First-principles data

La2Pd4InSi3 [P-4m2], Au substituting for Pd (site 3 of 3), 1 in 16 by HSE06 => energy of substitution 0.7 eV
β-TeO3 by HSE06 => onset of the high-absorption region (α ≥ 10/μm) 3.958 eV, R at 589 nm 12.55 %, index of refraction at 589 nm 2.098, imaginary refractive index (589 nm) 0.000, index of refraction at 193 nm 1.833, imaginary refractive index (193 nm) 0.751
Ni2FeO4 [Fd-3m, cubic] by MS2 => electronic density of states near the Fermi level (within about 0.4 eV) 0.306 states/eV per atom, spin polarization ratio near the Fermi energy 84.99 %, highest spin moment of any atom 1.454 μ_B
AlGaBa(11-20) surface [P-6m2, hexagonal], 8.9 Å thick film by vdW-DF-C09 (remark: doubtful) => electronic density of states near the Fermi level (within about 0.2 eV) 0.563 states/eV per atom
Ge7SSe3Te3 [Cm], Al substituting for Ge (site 2 of 7), 1 in 28 by HSE06 => calculated largest gap near EF 0.576 eV, calculated electronic gap between occupied and empty levels 0.000 eV
RuCo2Ni3Al6 [Pmm2] by SCAN (remark: doubtful: it includes the strain energy of another functional's geometry) => ΔEf -0.8 eV atom⁻¹
rock-salt ZrC [Fm-3m], Rh substituting for Zr, 1 in 16 by LDA => electronic density of states near the Fermi level (within about 0.4 eV) 0.268 states/eV per atom
Ga4N3As [Pmn21], neutral Ga vacancy (site 2 of 4), 32-atom cell by HSEsol => electronic density of states near the Fermi level (within about 0.4 eV) 0.200 states/eV per atom